Task: estimate the EAM (force field) result for the (100) face of khatyrkite (Al2Cu) (5.9 Å slab).
Answer: surface energy σ 1.2 J/m^2

Task: estimate the PET-MAD-S 1.6 (machine-learned potential) result for ordered Zr0.4Ti0.6N(001) surface (#12) (19.5 Å slab).
Answer: surface energy σ 2.0 J/m^2